1. zincite (ZnO): DD-RSH-CAM with spin-orbit coupling calculated excess of the least direct gap over the band gap by DD-RSH-CAM 0.00 eV, inverse range of the screening 1.39 Å⁻¹